Computed values

3C-Ag (111) contact to TiO$_{2}$ (100) (P4$_{2}$/mnm) by r2SCAN+rVV10 with HSE06 band edges (remark: this method failed a lab check: a barrier's change between two metals on one substrate) => electron barrier 0.47 eV, hole barrier 2.91 eV [experiment: Ag on TiO2: Schottky barrier for electrons 0.9 eV (approximate, junction annealed in air at 250 C, I-V)]